compound & symmetry & case & theory & remark & result \\
\hline
tetragonal SnO & - & O vacancy (VO), net spin 1 μB at charge +1 and 0 μB at charge 0 & r2SCAN meta-GGA & one charge is never the lowest (negative U); this method missed its lab check & E(1+/0) - E$_{VBM}$ 0.01 eV; E$_{CBM}$ - E(1+/0) 0.36 eV \\
monoclinic HfO2 & P21/c & C on O's site next to a vacancy of O, on the O site with 4 Hf neighbours at a mean 2.20 Å and the O site with 3 Hf neighbours at a mean 2.08 Å, net spin 1 μB at charge +3 and 0 μB at charge +2, in a metastable form at charge +3 & DD-r2SCAN & it has rearranged away from the named sites; one charge is never the lowest (negative U) & E(3+/2+) - E$_{VBM}$ 2.53 eV; E$_{CBM}$ - E(3+/2+) 4.06 eV \\